{"compound": "F solute atom at the Σ3 (112) symmetric tilt grain boundary about [1-10] in fcc Ir", "system": "one solute per 0.72 nm² of boundary area", "method": "DFT-PBEsol", "remark": "only its sign in r2SCAN was checked against measurements", "change in ideal work of separation per segregant atom, Rice-Wang thermodynamic model, segregant at its most favourable site on either fracture surface (negative if embrittling) [eV]": -3.83}
{"compound": "S_Al substitutional defect at the coincidence-site interface of Al3Sc(111) and TiN(111), the latter Ti-terminated", "system": "solute coverage 1 atom per 0.87 nm², 1:4 coincidence cell, 0° rotation, TiN strained -3.4% and -3.4%", "method": "RPBE", "remark": "the same calculation in r2SCAN missed its lab check; an idealized interface, with no sites tried inside the TiN; the conductor would break within itself first", "change in Griffith work of interfacial separation per solute atom (Rice-Wang, negative if embrittling), solute on the Al3Sc fracture surface [eV]": -0.95}
{"compound": "O solute atom at the Σ3 (112) symmetric tilt grain boundary about [1-10] in fcc Cu", "system": "one solute per 0.63 nm² of boundary area", "method": "RPBE", "remark": "only its sign in r2SCAN was checked against measurements", "Rice-Wang strengthening energy per solute atom (positive = strengthening, negative = embrittling), solute left at its as-cleaved site [eV]": -1.14}
{"compound": "Cl solute at the hcp Ru Σ7 (0001) twist grain boundary", "system": "one solute per 1.33 nm² of boundary area", "method": "DFT-r2SCAN", "remark": "only its sign was checked against measurements", "change in ideal work of separation per segregant atom, Rice-Wang thermodynamic model, segregant at its most favourable site on either fracture surface (negative if embrittling) [eV]": -5.07, "solute-induced change in work of separation, with the solute at its most stable site on either fracture surface [J/m2]": -0.61}
{"compound": "chlorine substituted for copper at the (101)[010] symmetrical tilt grain boundary in theta-CuAl2", "system": "one solute per 0.92 nm² of boundary area", "method": "DFT-PBEsol", "remark": "not checked against measurements; a lower structure of the clean boundary exists", "Rice-Wang strengthening energy per solute atom (positive = strengthening, negative = embrittling), solute left at its as-cleaved site [eV]": -2.67}
{"compound": "Bi at the Cu(111)/TaN(0001) coincidence interface with Ta-terminated WC-type TaN", "system": "solute coverage 1 atom per 0.66 nm², 4:3 coincidence cell, 30° rotation, TaN strained -0.6% and -0.6%", "method": "DFT-PBEsol", "remark": "the same calculation in r2SCAN missed its lab check; an idealized interface, with no sites tried inside the TaN; the conductor would break within itself first", "Rice-Wang change in cleavage work per impurity atom (negative when embrittling), impurity left on the Cu side of the cleaved interface [eV]": -2.51}
{"compound": "F_i at the Σ5 (210)[001] STGB of CsCl-type NiAl", "system": "one solute per 0.73 nm² of boundary area", "method": "DFT-PBEsol", "remark": "not checked against measurements", "Rice-Wang strengthening energy per solute atom (positive = strengthening, negative = embrittling), solute left at its as-cleaved site [eV]": -2.64}
{"compound": "Zn solute at the CSL-matched Cu(111)‖Ru(0001) interface", "system": "solute coverage 1 atom per 0.72 nm², 13:12 coincidence cell, 16.1° rotation, Ru strained -2.7% and -2.7%", "method": "DFT-PBEsol", "remark": "the same calculation in r2SCAN missed its lab check; an idealized interface, with no sites tried inside the Ru; the conductor would break within itself first", "Rice-Wang change in cleavage work per impurity atom (negative when embrittling), impurity left on the Ru side of the cleaved interface [eV]": 0.25}
{"compound": "Al-for-Ti substitution at the (011) twin interface in TiSi2 with the C54 structure", "system": "A = 1.13 nm² per solute, unit cell set with c > b > a", "method": "DFT-r2SCAN", "remark": "not checked against measurements; the fracture surfaces are metastable", "change in ideal work of separation per segregant atom, Rice-Wang thermodynamic model, segregant at its most favourable site on either fracture surface (negative if embrittling) [eV]": -1.95, "solute-induced change in work of separation, with the solute at its most stable site on either fracture surface [J/m2]": -0.28, "free-surface segregation energy ΔE_seg^FS in TiSi2, relative to the solute on a substitutional bulk site, for the most stable site on either fracture surface (negative = segregation favored) [eV]": -2.47}
{"compound": "Co solute at the Σ5(210)[001] STGB in fcc Rh", "system": "one solute per 0.81 nm² of boundary area", "method": "RPBE", "remark": "only its sign in r2SCAN was checked against measurements", "change in ideal work of separation per segregant atom, Rice-Wang thermodynamic model, segregant at its most favourable site on either fracture surface (negative if embrittling) [eV]": 0.04}
{"compound": "interstitial O at the coincidence interface of B20 CoSi(001) with O-terminated α-quartz SiO2(0001)", "system": "solute coverage 1 atom per 1.54 nm², 8:7 coincidence cell, 0° rotation, SiO2 strained 2.9% and 1.8%", "method": "RPBE", "remark": "the same calculation in r2SCAN missed its lab check; an idealized interface, with no sites tried inside the SiO2; the partner has distorted; the host has moments that may be an artifact; the interface was relaxed in a higher electronic state; the conductor would break within itself first; the fracture surfaces are metastable; the bare oxygen-rich face may have a lower form", "change in Griffith work of interfacial separation per solute atom (Rice-Wang, negative if embrittling), solute on the CoSi fracture surface [eV]": -0.57}
{"compound": "N incorporated interstitially at the interface of a commensurate heterostructure of tetragonal MoSi2(110) and Ta-terminated WC-type TaN(0001)", "system": "solute coverage 1 atom per 0.71 nm², 4:9 coincidence cell, 0.1° rotation, TaN strained 2.8% and 2.5%", "method": "RPBE", "remark": "the same calculation in r2SCAN missed its lab check; an idealized interface, with no sites tried inside the TaN; the conductor would break within itself first", "change in Griffith work of interfacial separation per solute atom (Rice-Wang, negative if embrittling), solute on the TaN fracture surface [eV]": -1.73}